First-principles data

crystal	space group	system	method	remark	EA [eV]
FrGaS2	C2/c	(001) facet, thickness t = 8.2 Å	TASK	-	1.24
GaAl3P3As	P3m1	(11-20) surface, 3.9 Å film	PBEsol	-	3.85
FrLiMgTe2	I-4m2	(100) surface, 11.5 Å film	HSE06	doubtful: the cells may differ in a second way, such as a distortion that only some of them made, so their differences needn't come from the stated change	2.66
tetragonal scheelite BiVO4	I41/a	(101) surface, 4.7 Å film	HISS	-	2.93
ordered PtS0.75Se1.25	Pm	nanosheet, N = 2 layers	HSE06+D3	doubtful	4.38
TiRhP	P-62m	(10-10) facet, thickness t = 5.4 Å	r²SCAN	doubtful: the cell's symmetry or starting geometry may have kept it from a lower structure	3.81
IrF4	Fdd2	(010) surface, 14.3 Å film	HSE06	-	6.72
CaV2O6	C2/c	(001) surface, 11.1 Å film	HISS	-	3.70
In3Al2N4As	R3m	(11-20) surface, 5.3 Å film	PBEsol	-	4.64
Zr2PtGe2	P4/mbm	(100) facet, thickness t = 6.5 Å	HISS	-	3.36
diindium pentatelluride(II)	-	nanosheet, N = 3 layers	rVV10	-	4.40
LaBrI2	-	Se dopant on a Br site in a sheet, 1/8 substitution	HISS	-	5.12